Relaxed structures from a DFT study of Au on Ti's site in SrTiO3 (I4/mcm)

They can include metastable forms and reference structures, such as a clean host or a free molecule. Learned potentials proposed many of the starting structures, and made any amorphous part.

A periodic cell (AuO78Sr26Ti25, charge -3), relaxed in HSE06:
130
Lattice="11.0356 -5.5178 0 8.2767 8.2767 3.913 -2.7588 2.759 11.7386" pbc="T T T"
O 4.159 -1.467 0.226
Sr 5.6 2.78 1.881
O 8.183 -2.757 2
Sr 11.028 -2.76 1.954
Sr 2.743 -0.002 1.962
O 5.571 0.046 2.039
Sr 8.195 0.009 1.99
O 2.635 2.774 2.006
O 11.304 -0.107 2.075
O 8.097 2.737 2.15
O 4.043 4.268 3.846
O 9.724 -4.004 3.93
Ti 8.256 -2.764 3.905
O 4.032 -1.26 3.867
O 9.576 -1.266 3.872
Ti 5.516 0.031 3.884
Ti 11.051 -0.02 3.869
O 4.212 1.496 3.919
O 9.748 1.463 3.921
Ti 13.784 2.75 3.913
Ti 2.737 2.754 3.885
Ti 8.301 2.761 3.859
O 12.283 4.094 3.892
O 9.56 4.26 3.858
O 15.062 4.261 3.863
Ti 5.519 5.492 3.908
Ti 11.078 5.542 3.869
O 9.694 7.033 3.945
O 6.802 -1.426 3.985
O 1.461 1.356 4.03
O 15.21 1.523 3.98
O 6.783 4.115 3.998
O 6.953 6.87 4.033
O 12.35 -1.448 4.114
O 6.947 1.307 4.128
O 12.481 1.34 4.058
Sr 2.752 0.019 5.846
Sr 13.795 -0.03 5.828
Sr 5.518 2.754 5.84
Sr 11.039 2.771 5.833
Sr 8.279 5.52 5.836
Sr 11.001 -2.758 5.852
O 8.339 -2.653 5.903
O 5.385 -0.037 5.925
Sr 8.292 0 5.866
O 10.934 0.01 5.943
O 2.9 2.82 5.912
Sr 16.52 2.752 5.863
O 13.748 2.97 5.869
O 5.431 5.493 5.868
O 10.929 5.459 5.922
Sr 13.802 5.539 5.866
O 8.347 8.41 5.888
O 8.357 2.867 5.973
O 14.995 1.378 7.597
O 1.285 1.595 7.711
O 6.832 7.042 7.687
Ti 8.264 -2.767 7.821
O 7.003 -1.199 7.82
Ti 5.509 -0.058 7.782
Ti 11.047 -0.014 7.797
O 6.787 1.524 7.77
O 12.279 1.555 7.773
Ti 2.736 2.735 7.785
Ti 8.288 2.75 7.804
Ti 13.79 2.722 7.789
O 1.488 4.31 7.823
Ti 5.513 5.479 7.795
Ti 11.08 5.515 7.78
O 9.568 6.888 7.822
Ti 8.243 8.263 7.792
O 4.03 1.309 7.907
O 9.544 1.352 7.929
O 4.24 4.073 7.938
O 15.252 4.106 7.936
O 6.972 4.31 7.873
O 12.479 4.304 7.867
O 9.739 -1.39 7.952
O 9.728 4.104 8.002
O 5.2 6.008 9.546
Sr 5.46 2.551 9.653
Sr 8.485 5.559 9.665
O 8.175 -2.741 9.813
Sr 2.762 -0.016 9.793
O 5.588 0.043 9.826
Sr 8.272 0 9.774
O 11.118 0.07 9.822
O 2.617 2.697 9.803
Sr 11.057 2.742 9.775
O 13.729 2.741 9.772
Sr -0.016 2.78 9.77
Sr 2.801 5.527 9.801
Sr 13.773 5.516 9.761
O 11.076 5.663 9.824
Sr 5.519 8.337 9.843
O 8.202 8.257 9.79
O 8.14 2.758 9.858
Au 6.005 5.021 11.06
O 9.492 -1.219 11.67
Ti 5.522 -0.02 11.729
Ti 11.025 -0.018 11.705
O 4.2 1.479 11.735
O 9.762 1.503 11.717
Ti 8.277 2.727 11.711
Ti 13.821 2.731 11.722
Ti 2.762 2.781 11.696
O 12.272 4.119 11.746
O 3.748 4.222 11.739
O 9.562 4.284 11.666
O 15.047 4.351 11.671
Ti 11.033 5.489 11.728
Ti 8.294 8.258 11.724
O 6.749 -1.455 11.805
O 6.994 1.267 11.841
O 12.481 1.314 11.847
O 1.138 4.018 11.809
O 9.792 7.091 11.765
O 4.142 7.189 11.826
O 6.801 9.687 11.771
O 12.533 6.828 11.878
O 7.083 7.045 12.021
O 6.993 3.902 12.357
Sr 5.528 8.176 13.638
Sr 11.076 2.748 13.666
O 13.794 2.909 13.748
Sr 8.251 5.525 13.676
O 10.955 5.498 13.73
Sr 13.786 5.506 13.72
O 8.41 8.499 13.754
Ti 5.512 11.023 15.639

A periodic cell (AuO78Sr26Ti25, charge -1), relaxed in HSE06:
130
Lattice="11.0356 -5.5178 0 8.2767 8.2767 3.913 -2.7588 2.759 11.7386" pbc="T T T"
O 9.628 -4.139 0.24
O 8.111 -2.67 1.906
O 5.644 -0.099 1.911
O 11.155 -0.086 1.911
O 2.618 2.78 1.93
Sr 11.032 -2.738 1.965
Sr 2.812 0.013 1.968
Sr 8.275 0.029 1.982
Sr 5.522 2.788 1.982
O 9.681 -4.15 3.694
O 4.151 1.39 3.714
O 9.658 -1.388 3.805
O 9.67 1.366 3.76
O 15.18 1.364 3.771
O 15.155 4.13 3.831
O 4.16 4.153 3.813
Ti 8.278 -2.73 3.929
O 4.132 -1.392 3.857
Ti 11.035 0.034 3.95
O 6.908 1.345 3.916
O 12.418 1.365 3.898
O 9.643 4.125 3.855
Ti 11.061 5.54 3.935
Au 8.282 8.271 3.913
O 6.889 -1.402 4.037
O 12.437 -1.387 4
Ti 5.512 0.044 3.968
Ti 2.741 2.754 3.975
Ti 8.284 2.799 3.954
Ti 13.797 2.775 3.954
O 6.893 4.104 4.004
Ti 5.489 5.514 3.962
O 6.891 6.852 4.004
O 1.411 1.403 4.09
O 12.395 4.115 4.056
O 8.454 -2.878 5.754
O 10.938 0.042 5.806
O 5.332 0.133 5.804
O 2.938 2.74 5.848
O 8.384 2.686 5.83
O 13.924 2.667 5.82
Sr 11.059 -2.726 5.888
Sr 2.761 0.036 5.932
Sr 8.303 0.048 5.859
Sr 13.789 0.004 5.904
Sr 5.537 2.778 5.912
Sr 11.029 2.785 5.907
Sr 16.527 2.761 5.895
O 5.398 5.53 5.853
Sr 8.271 5.531 5.909
Sr 13.776 5.538 5.904
O 10.883 5.606 5.86
O 8.68 8.003 6.218
O 6.872 -1.321 7.411
O 12.405 1.365 7.707
O 1.395 4.134 7.677
O 6.923 4.131 7.691
O 12.452 4.112 7.657
Ti 8.28 -2.725 7.774
O 9.681 -1.395 7.777
Ti 5.576 -0.021 7.842
O 1.364 1.382 7.777
O 6.879 1.386 7.756
O 9.678 4.098 7.833
O 15.19 4.093 7.823
O 6.871 6.881 7.84
Ti 11.052 0.01 7.867
O 9.65 1.348 7.903
O 15.172 1.328 7.919
O 4.111 1.354 7.944
Ti 2.804 2.772 7.884
Ti 8.281 2.787 7.875
Ti 13.759 2.792 7.86
O 4.159 4.102 7.886
Ti 5.516 5.549 7.886
Ti 11.001 5.577 7.899
Ti 8.26 8.309 7.872
O 9.697 6.817 8.207
O 7.862 -2.536 9.433
O 5.686 -0.134 9.715
O 11.167 -0.054 9.732
O 13.639 2.744 9.731
O 8.181 2.793 9.745
Sr 2.767 0.009 9.791
Sr 8.296 0.003 9.802
Sr 0.04 2.782 9.791
O 2.635 2.808 9.759
Sr 5.533 2.764 9.805
Sr 11.023 2.766 9.81
O 11.229 5.343 9.787
O 5.624 5.43 9.775
Sr 2.764 5.534 9.811
Sr 8.25 5.529 9.844
Sr 13.778 5.519 9.759
Sr 5.498 8.277 9.781
O 8.105 8.344 9.872
O 4.167 1.354 11.537
O 15.148 4.092 11.523
O 9.676 -1.358 11.616
O 9.681 1.376 11.592
O 4.146 6.861 11.598
O 9.683 6.874 11.586
O 6.908 1.352 11.73
O 4.143 4.104 11.685
O 9.646 4.126 11.677
O 12.429 6.859 11.736
Ti 5.51 0.029 11.78
Ti 11.036 0.041 11.794
O 1.399 1.34 11.764
O 12.42 1.328 11.784
Ti 2.775 2.794 11.783
Ti 8.277 2.786 11.788
Ti 13.803 2.814 11.777
O 1.391 4.105 11.834
O 6.902 4.105 11.835
Ti 5.512 5.559 11.784
Ti 11.025 5.553 11.755
O 6.896 6.861 11.801
Ti 8.265 8.332 11.755
O 12.416 4.079 11.879
O 6.876 9.643 11.928
O 13.963 2.716 13.657
Sr 11.027 2.773 13.724
O 5.399 5.549 13.671
Sr 8.283 5.546 13.717
Sr 13.727 5.519 13.726
O 10.928 5.567 13.666
O 8.43 8.167 13.695
Sr 5.524 8.282 13.713
O 6.933 9.638 15.395

A periodic cell (AuO78Sr26Ti25, net moment 1 μB), relaxed in HSE06:
130
Lattice="11.0356 -5.5178 0 8.2767 8.2767 3.913 -2.7588 2.759 11.7386" pbc="T T T"
O 8.288 -2.613 1.904
O 5.575 -0.115 1.894
O 11.082 -0.106 1.894
O 2.826 2.908 1.903
Sr 11.029 -2.748 1.969
Sr 2.745 -0.011 1.987
Sr 8.258 0.007 1.969
Sr 5.516 2.755 1.971
O 9.649 6.828 3.704
O 6.851 6.952 3.718
O 9.669 -4.169 3.779
O 9.658 1.34 3.783
O 15.16 1.342 3.783
O 1.403 1.44 3.812
O 4.15 1.356 3.756
O 6.909 1.426 3.789
O 12.413 1.446 3.764
Ti 8.239 -2.766 3.91
O 4.223 -1.407 3.925
O 9.749 -1.408 3.938
O 12.514 -1.326 3.937
Ti 5.483 0.003 3.941
Ti 11.013 -0.002 3.942
Ti 2.726 2.743 3.942
Ti 8.26 2.749 3.933
Ti 13.795 2.718 3.935
O 9.749 4.095 3.934
O 15.253 4.111 3.93
O 6.986 4.188 3.933
Ti 5.502 5.489 3.948
Ti 11.053 5.467 3.929
O 6.977 -1.337 3.966
O 4.245 4.122 3.971
O 12.486 4.202 3.963
O 8.326 -2.9 5.787
O 5.519 0.143 5.799
O 11.106 0.135 5.796
O 13.838 2.645 5.802
O 2.818 2.656 5.816
O 8.324 2.668 5.807
O 5.588 5.65 5.817
O 11.042 5.648 5.815
Sr 11.028 -2.763 5.862
Sr 2.737 0.005 5.894
Sr 8.26 0.018 5.854
Sr 13.786 -0.012 5.888
Sr 5.505 2.756 5.892
Sr 11.03 2.754 5.882
Sr 16.559 2.76 5.857
Sr 8.28 5.49 5.878
Sr 13.777 5.514 5.88
O 8.372 8.034 6.007
O 6.889 -1.406 7.588
O 9.677 -1.332 7.598
O 1.395 4.105 7.695
O 6.918 4.108 7.701
O 12.441 4.101 7.681
O 4.159 4.175 7.694
O 9.678 4.172 7.708
O 15.191 4.175 7.679
Ti 8.246 -2.733 7.767
Ti 5.49 -0.013 7.843
Ti 10.999 -0.01 7.844
O 6.983 1.351 7.836
O 9.739 1.411 7.844
O 15.256 1.407 7.847
Ti 13.756 2.759 7.848
O 12.496 1.348 7.854
O 1.47 1.356 7.871
O 4.223 1.413 7.872
Ti 2.731 2.757 7.856
Ti 8.245 2.761 7.852
Ti 5.487 5.519 7.86
Ti 10.995 5.524 7.862
Ti 8.227 8.264 7.853
O 6.96 6.861 7.957
O 9.758 6.915 7.968
O 8.307 -2.507 9.575
O 5.602 -0.129 9.718
O 11.045 -0.139 9.713
O 2.802 2.885 9.73
O 8.319 2.857 9.722
O 13.835 2.866 9.717
O 5.533 5.387 9.738
O 11.127 5.377 9.738
Sr 2.737 -0.006 9.781
Sr 8.264 0.044 9.785
Sr -0.005 2.748 9.773
Sr 5.495 2.76 9.788
Sr 11.018 2.766 9.782
Sr 2.744 5.523 9.781
Sr 8.256 5.517 9.799
Sr 13.766 5.517 9.768
Sr 5.499 8.265 9.778
O 8.327 8.418 9.772
O 4.149 1.325 11.583
O 9.662 1.333 11.608
O 1.383 1.433 11.616
O 6.897 1.437 11.609
O 12.401 1.406 11.576
O 4.138 6.847 11.613
O 9.673 6.849 11.598
O 6.9 6.941 11.614
O 12.43 6.937 11.618
Au -2.729 2.762 11.712
Ti 8.229 8.284 11.742
O 9.777 -1.423 11.844
Ti 5.47 0.016 11.757
Ti 11.047 0.057 11.771
Ti 2.713 2.767 11.765
Ti 8.238 2.76 11.768
Ti 13.784 2.788 11.768
O 4.235 4.09 11.779
O 9.746 4.1 11.758
O 15.245 4.094 11.753
O 1.478 4.186 11.769
O 6.992 4.184 11.765
O 12.504 4.161 11.785
Ti 5.475 5.512 11.759
Ti 10.994 5.521 11.756
O 6.975 9.693 11.78
O 6.976 -1.3 11.868
O 13.816 2.626 13.628
O 5.558 5.629 13.639
O 11.073 5.637 13.638
O 8.341 8.157 13.641
Sr 11.023 2.774 13.707
Sr 8.262 5.515 13.694
Sr 13.778 5.523 13.69
Sr 5.51 8.26 13.683

A periodic cell (AuO78Sr26Ti25, charge +1), relaxed in HSE06:
130
Lattice="11.0356 -5.5178 0 8.2767 8.2767 3.913 -2.7588 2.759 11.7386" pbc="T T T"
Sr 11.063 -2.748 1.941
Sr 8.311 0.019 1.929
Sr 5.554 2.747 1.924
O 8.258 -2.692 1.991
O 5.488 -0.08 1.989
O 10.998 -0.071 1.992
Sr 2.792 -0.014 1.958
O 2.776 2.84 1.995
Ti 8.34 -2.759 3.85
O 6.757 7.006 3.825
O 9.575 -4.194 3.887
Ti 5.582 0.002 3.866
Ti 11.096 0.004 3.868
O 4.05 1.328 3.903
O 9.559 1.311 3.904
O 15.068 1.308 3.899
O 1.302 1.443 3.863
O 6.803 1.435 3.889
O 12.314 1.447 3.886
Ti 2.777 2.716 3.861
Ti 13.871 2.74 3.871
Ti 8.346 2.758 3.865
Ti 5.513 5.437 3.866
Ti 11.121 5.496 3.909
O 9.525 6.771 3.858
Au 8.264 8.27 3.929
O 4.156 -1.442 3.987
O 9.688 -1.45 4.006
O 6.924 -1.325 3.99
O 12.459 -1.311 3.974
O 4.2 4.084 4.02
O 9.705 4.054 3.986
O 15.223 4.054 3.994
O 6.939 4.217 3.976
O 12.451 4.222 3.978
Sr 8.32 0.006 5.834
Sr 13.82 -0.008 5.849
Sr 5.555 2.738 5.848
Sr 11.079 2.747 5.85
O 8.237 -2.845 5.912
Sr 11.075 -2.748 5.857
Sr 2.803 -0.007 5.866
O 5.492 0.059 5.902
O 11.035 0.065 5.904
O 2.717 2.696 5.903
O 8.239 2.698 5.902
O 13.755 2.694 5.9
Sr 16.576 2.757 5.855
Sr 8.311 5.493 5.859
Sr 13.833 5.521 5.857
O 5.521 5.601 5.902
O 11.013 5.576 5.891
O 8.227 8.147 5.894
Ti 8.332 -2.748 7.748
O 6.811 -1.44 7.8
O 9.574 -1.335 7.769
Ti 5.575 0.001 7.776
Ti 11.09 0.001 7.782
Ti 2.81 2.763 7.777
Ti 8.334 2.758 7.777
Ti 13.851 2.762 7.78
O 1.297 4.085 7.827
O 6.812 4.089 7.816
O 12.329 4.088 7.81
O 4.057 4.187 7.794
O 9.569 4.186 7.805
O 15.09 4.187 7.799
Ti 5.57 5.513 7.775
Ti 11.094 5.518 7.799
O 1.395 1.316 7.897
O 6.913 1.32 7.902
O 12.433 1.324 7.915
O 4.154 1.428 7.888
O 9.675 1.43 7.888
O 15.196 1.434 7.888
O 6.924 6.845 7.926
O 9.682 6.956 7.897
Ti 8.314 8.258 7.896
Sr 2.793 0.009 9.75
Sr 5.542 2.777 9.743
Sr 11.068 2.772 9.742
Sr 2.792 5.532 9.741
Sr 13.828 5.524 9.745
O 8.291 -2.64 9.801
O 5.486 -0.075 9.815
O 10.982 -0.08 9.819
Sr 8.294 0.01 9.752
Sr 0.003 2.771 9.774
O 2.75 2.808 9.819
O 8.262 2.809 9.818
O 13.784 2.826 9.819
O 5.471 5.446 9.816
O 11.007 5.444 9.811
Sr 8.31 5.505 9.772
Sr 5.544 8.274 9.76
O 8.272 8.355 9.773
Ti 5.497 0.071 11.683
Ti 11.077 0.055 11.686
O 4.058 1.281 11.72
O 9.562 1.295 11.737
O 1.28 1.433 11.71
O 6.792 1.447 11.714
O 12.307 1.422 11.685
Ti 2.766 2.816 11.689
Ti 8.308 2.77 11.691
Ti 13.856 2.778 11.696
Ti 5.565 5.531 11.686
Ti 11.086 5.52 11.698
O 4.04 6.828 11.729
O 9.564 6.838 11.701
O 6.806 6.95 11.691
O 12.327 6.939 11.718
O 6.988 -1.272 11.832
O 4.179 4.049 11.82
O 9.682 4.065 11.816
O 15.195 4.07 11.836
O 1.44 4.198 11.801
O 6.935 4.2 11.801
O 12.437 4.186 11.81
Ti 8.327 8.283 11.773
O 6.921 9.699 11.791
O 9.756 -1.501 11.876
O 13.733 2.662 13.726
Sr 11.053 2.763 13.66
Sr 8.316 5.507 13.667
Sr 13.815 5.53 13.652
O 5.504 5.578 13.727
O 11.011 5.584 13.728
O 8.254 8.191 13.702
Sr 5.54 8.269 13.673

A periodic cell (AuO78Sr26Ti25, charge +1), relaxed in HSE06:
130
Lattice="11.0356 -5.5178 0 8.2767 8.2767 3.913 -2.7588 2.759 11.7386" pbc="T T T"
O 8.316 -2.669 1.926
O 5.56 -0.069 1.9
O 11.067 -0.062 1.901
O 2.838 2.86 1.902
Sr 11.032 -2.752 1.955
Sr 2.756 -0.012 1.977
Sr 8.256 0.011 1.962
Sr 5.519 2.755 1.969
O 6.818 7.015 3.748
O 9.652 -4.179 3.834
O 4.136 1.335 3.816
O 9.638 1.321 3.825
O 15.133 1.323 3.825
O 1.378 1.445 3.789
O 6.891 1.451 3.811
O 12.393 1.466 3.806
O 9.587 6.793 3.791
Ti 8.245 -2.765 3.855
O 4.242 -1.419 3.913
O 9.762 -1.43 3.94
O 7.004 -1.323 3.93
O 12.529 -1.312 3.902
Ti 5.486 -0.003 3.931
Ti 11.008 -0.013 3.943
Ti 2.717 2.739 3.933
Ti 8.264 2.746 3.938
Ti 13.806 2.702 3.94
O 4.262 4.098 3.946
O 9.777 4.073 3.916
O 15.288 4.088 3.92
O 7.006 4.22 3.894
O 12.511 4.234 3.911
Ti 11.075 5.446 3.946
Ti 5.495 5.463 3.943
O 5.563 0.077 5.818
O 11.1 0.075 5.812
O 2.787 2.689 5.809
O 8.309 2.705 5.81
O 13.821 2.706 5.81
O 5.589 5.602 5.809
O 11.084 5.596 5.813
O 8.28 8.152 5.827
O 8.299 -2.841 5.855
Sr 11.028 -2.756 5.869
Sr 2.744 -0.006 5.884
Sr 8.261 0.013 5.856
Sr 13.78 -0.015 5.888
Sr 5.504 2.746 5.887
Sr 11.03 2.741 5.886
Sr 16.57 2.747 5.854
Sr 8.278 5.508 5.876
Sr 13.779 5.509 5.879
Ti 8.259 -2.74 7.732
O 6.891 -1.436 7.728
O 9.649 -1.329 7.7
O 1.377 4.086 7.738
O 6.898 4.091 7.738
O 12.419 4.092 7.737
O 4.14 4.192 7.711
O 9.66 4.195 7.725
O 15.178 4.2 7.729
Ti 5.478 0 7.829
O 1.479 1.333 7.832
O 6.999 1.334 7.825
O 12.511 1.333 7.837
O 4.24 1.428 7.821
O 9.756 1.427 7.814
O 15.272 1.431 7.804
Ti 2.72 2.756 7.849
Ti 5.482 5.517 7.847
O 9.757 6.956 7.831
Ti 11.002 0.005 7.855
Ti 8.238 2.76 7.852
Ti 13.762 2.756 7.852
Ti 10.997 5.516 7.853
O 6.995 6.855 7.862
Ti 8.24 8.266 7.881
O 8.343 -2.623 9.734
O 5.558 -0.062 9.738
O 11.05 -0.086 9.726
O 2.816 2.827 9.728
O 8.332 2.823 9.726
O 13.854 2.825 9.725
O 5.536 5.45 9.724
O 11.08 5.456 9.726
O 8.333 8.367 9.716
Sr 2.738 -0.003 9.772
Sr 8.261 0.026 9.77
Sr -0.005 2.761 9.774
Sr 5.493 2.771 9.779
Sr 11.017 2.78 9.781
Sr 2.752 5.526 9.78
Sr 8.252 5.512 9.795
Sr 13.769 5.525 9.763
Sr 5.497 8.265 9.772
O 4.122 1.298 11.648
O 12.373 1.431 11.606
O 1.35 1.461 11.632
O 6.868 1.462 11.641
O 9.649 6.845 11.636
O 6.885 6.966 11.62
O 12.417 6.958 11.64
Ti 5.451 0.022 11.719
O 9.634 1.303 11.65
Au -2.729 2.765 11.699
O 4.255 4.072 11.745
O 9.766 4.085 11.742
O 1.501 4.208 11.732
O 7.01 4.205 11.726
O 12.519 4.188 11.728
O 4.114 6.831 11.652
O 6.994 9.71 11.744
O 9.81 -1.485 11.807
O 7.042 -1.257 11.775
Ti 11.059 0.082 11.763
Ti 2.701 2.778 11.758
Ti 8.226 2.76 11.764
Ti 13.795 2.802 11.768
O 15.267 4.077 11.768
Ti 5.476 5.514 11.761
Ti 10.99 5.516 11.763
Ti 8.232 8.276 11.779
O 13.794 2.675 13.633
O 5.572 5.591 13.636
O 11.082 5.601 13.639
O 8.313 8.206 13.637
Sr 11.018 2.771 13.705
Sr 8.261 5.499 13.7
Sr 13.78 5.532 13.671
Sr 5.509 8.265 13.688

A periodic cell (AuO78Sr26Ti25, net moment 1 μB), relaxed in HSE06:
130
Lattice="11.0356 -5.5178 0 8.2767 8.2767 3.913 -2.7588 2.759 11.7386" pbc="T T T"
O 8.141 -2.786 1.912
Sr 11.03 -2.773 1.948
O 5.633 -0.062 1.901
O 11.142 -0.051 1.902
O 2.63 2.688 1.912
Sr 2.791 -0.006 1.972
Sr 8.282 0.018 1.969
Sr 5.527 2.766 1.971
O 9.735 6.898 3.724
O 9.697 -4.156 3.797
O 4.109 -1.401 3.799
O 9.626 -1.401 3.771
O 4.183 1.378 3.77
O 9.694 1.364 3.793
O 15.214 1.379 3.793
O 9.608 4.13 3.794
O 15.112 4.138 3.787
O 4.124 4.155 3.758
Ti 8.282 -2.725 3.918
O 12.401 -1.457 3.942
Ti 5.522 0.035 3.949
Ti 11.041 0.025 3.944
O 6.933 1.288 3.939
O 12.446 1.296 3.938
Ti 8.291 2.79 3.943
Ti 13.828 2.759 3.947
O 6.855 4.045 3.943
Ti 5.481 5.473 3.949
Ti 11.092 5.501 3.939
O 6.868 -1.462 3.967
Ti 2.728 2.741 3.957
O 12.353 4.053 3.968
O 6.943 6.782 4.047
O 1.438 1.327 4.062
O 8.417 -2.81 5.796
O 10.929 -0.059 5.806
O 5.385 -0.011 5.809
O 8.38 2.712 5.815
O 13.912 2.71 5.81
O 2.921 2.757 5.825
O 5.387 5.444 5.826
O 10.912 5.498 5.822
Sr 11.043 -2.75 5.879
Sr 2.758 0.002 5.902
Sr 8.286 0.028 5.868
Sr 13.785 -0.006 5.89
Sr 16.546 2.749 5.89
Sr 5.529 2.755 5.898
Sr 11.041 2.765 5.893
Sr 8.288 5.521 5.907
Sr 13.798 5.524 5.895
O 8.54 8.214 6.017
O 6.926 -1.375 7.606
O 1.352 1.365 7.699
O 6.863 1.363 7.711
O 12.383 1.352 7.667
O 1.418 4.113 7.707
O 6.94 4.12 7.708
O 12.459 4.109 7.691
O 6.864 6.876 7.725
Ti 8.275 -2.715 7.778
O 9.63 1.291 7.849
O 9.689 -1.461 7.856
Ti 5.536 0.016 7.852
Ti 11.049 0.03 7.86
O 4.109 1.291 7.873
O 15.15 1.286 7.856
Ti 2.771 2.781 7.864
Ti 8.282 2.787 7.862
Ti 13.786 2.786 7.862
O 9.694 4.048 7.85
O 15.205 4.045 7.866
O 4.179 4.05 7.896
Ti 5.513 5.537 7.865
Ti 11.032 5.553 7.87
Ti 8.26 8.293 7.859
O 9.647 6.794 7.967
O 8.025 -2.826 9.584
O 5.651 -0.081 9.727
O 11.17 -0.023 9.725
O 2.646 2.705 9.736
O 8.181 2.707 9.729
O 13.65 2.67 9.722
O 11.178 5.428 9.746
O 5.628 5.472 9.74
Sr 2.765 0.006 9.783
Sr 8.287 0.016 9.783
Sr 0.02 2.774 9.775
Sr 5.528 2.772 9.799
Sr 11.032 2.775 9.803
Sr 2.77 5.53 9.802
Sr 8.273 5.531 9.814
Sr 13.787 5.536 9.775
O 8.15 8.22 9.777
Sr 5.52 8.282 9.784
O 9.616 -1.345 11.539
O 15.121 4.106 11.514
O 4.203 1.362 11.597
O 9.711 1.381 11.622
O 4.1 4.116 11.62
O 9.613 4.128 11.623
O 4.176 6.874 11.622
O 9.706 6.873 11.611
Ti 5.509 0.036 11.764
Ti 11.047 0.04 11.78
O 1.439 1.271 11.775
O 6.938 1.286 11.763
O 12.448 1.271 11.81
Ti 2.761 2.791 11.769
Ti 8.282 2.783 11.775
Ti 13.813 2.805 11.768
O 1.347 4.037 11.772
O 6.863 4.046 11.769
O 12.38 4.032 11.793
Ti 5.522 5.548 11.773
Ti 11.032 5.544 11.765
O 6.929 6.804 11.794
O 12.455 6.804 11.767
Ti 8.275 8.314 11.752
O 6.87 9.571 11.779
O 6.82 -1.467 11.866
O 13.948 2.752 13.644
O 5.409 5.466 13.649
O 10.927 5.478 13.649
O 8.405 8.215 13.648
Sr 11.029 2.764 13.708
Sr 8.285 5.528 13.707
Sr 13.762 5.521 13.702
Sr 5.535 8.281 13.695
Au 5.521 11.001 15.634

A periodic cell (AuO78Sr26Ti25, charge -1), relaxed in HSE06:
130
Lattice="11.0356 -5.5178 0 8.2767 8.2767 3.913 -2.7588 2.759 11.7386" pbc="T T T"
Sr 11.028 -2.759 1.938
O 8.167 -2.702 2.012
Sr 2.781 -0.005 1.957
Sr 8.282 -0.008 1.958
O 11.203 0.002 2.016
O 0.22 0.148 1.964
O 5.687 0.102 2.031
O 2.609 2.801 2.002
Sr 5.454 2.767 1.963
O 7.877 2.936 2.323
O 9.681 1.433 3.823
O 15.177 1.477 3.778
O 4.118 4.206 3.818
O 9.686 -4.055 3.874
Ti 8.272 -2.783 3.889
O 4.127 -1.3 3.865
O 9.643 -1.305 3.88
Ti 5.542 -0.004 3.898
Ti 11.03 -0.014 3.88
O 4.156 1.455 3.88
Ti 2.733 2.737 3.891
Ti 13.81 2.728 3.892
O 9.66 4.223 3.903
O 15.162 4.212 3.871
Ti 11.047 5.49 3.886
O 9.689 6.985 3.87
O 6.875 -1.357 4.047
O 12.428 1.42 4.04
Ti 8.266 2.718 3.992
O 12.398 4.195 4.036
Ti 5.526 5.456 3.978
O 6.94 6.944 4.044
O 12.4 -1.343 4.078
O 1.409 1.431 4.079
O 6.911 1.362 4.23
O 6.846 4.203 4.285
Sr 11.025 -2.76 5.849
Sr 2.755 -0.002 5.844
Sr 16.52 2.758 5.829
O 5.245 5.668 5.825
O 8.397 -2.707 5.922
Sr 8.279 -0.032 5.894
Sr 13.758 0.004 5.87
O 10.903 0.068 5.935
Sr 5.488 2.72 5.903
O 2.897 2.82 5.928
Sr 11.083 2.763 5.869
O 13.9 2.817 5.897
Sr 8.324 5.519 5.874
Sr 13.799 5.508 5.864
O 10.921 5.573 5.932
O 5.35 -0.003 5.955
O 8.534 2.753 5.993
O 6.929 7.018 7.502
O 6.914 4.166 7.595
O 1.336 1.436 7.722
Ti 8.269 -2.801 7.812
O 6.918 -1.312 7.801
Ti 5.506 -0.033 7.807
Ti 11.01 -0.009 7.811
O 6.884 1.438 7.791
O 12.387 1.463 7.777
Ti 8.277 2.746 7.811
Ti 13.8 2.723 7.828
Ti 2.758 2.757 7.798
O 1.403 4.205 7.784
O 12.43 4.229 7.771
Ti 5.538 5.481 7.781
Ti 11.054 5.504 7.801
Ti 8.261 8.247 7.754
O 15.115 1.426 7.927
O 15.204 4.173 7.945
O 9.64 6.948 7.949
O 9.688 -1.351 7.961
O 4.103 1.403 7.964
O 9.64 1.392 8.048
O 4.158 4.149 7.979
O 9.682 4.186 8.004
O 5.908 5.762 9.456
Sr 5.501 8.262 9.749
O 8.167 -2.721 9.821
Sr 2.765 -0.009 9.781
Sr 8.263 -0.015 9.773
O 11.211 0.043 9.833
O 5.637 0.07 9.846
O 2.584 2.749 9.826
Sr 5.501 2.745 9.788
Sr -0.017 2.753 9.767
Sr 11.047 2.761 9.78
O 13.65 2.84 9.815
O 8.097 2.865 9.845
Sr 2.754 5.52 9.77
Sr 8.333 5.528 9.783
Sr 13.798 5.506 9.773
O 8.104 8.262 9.817
O 11.184 5.582 9.853
O 9.647 -1.282 11.63
O 4.108 4.16 11.563
O 4.144 6.965 11.563
Ti 5.523 -0.018 11.712
Ti 11.028 -0.031 11.698
O 4.151 1.441 11.712
O 9.67 1.461 11.65
Ti 2.753 2.737 11.706
Ti 8.274 2.741 11.713
O 9.654 4.209 11.699
O 15.162 4.21 11.686
Ti 11.041 5.51 11.734
O 9.686 6.978 11.68
Ti 8.289 8.276 11.694
Ti 13.777 2.742 11.76
Au 5.528 5.528 11.759
O 6.875 -1.347 11.857
O 1.42 1.429 11.924
O 6.931 1.398 11.876
O 12.433 1.423 11.874
O 1.359 4.173 11.884
O 12.41 4.161 11.9
O 12.448 6.912 11.926
O 6.876 9.676 11.858
O 6.897 4.12 11.996
O 6.954 6.92 11.976
Sr 11.045 2.753 13.7
O 13.985 2.757 13.72
Sr 8.301 5.509 13.713
Sr 13.811 5.491 13.703
O 10.876 5.59 13.736
Sr 5.524 8.251 13.724
O 8.427 8.362 13.753
Ti 5.52 11.007 15.638
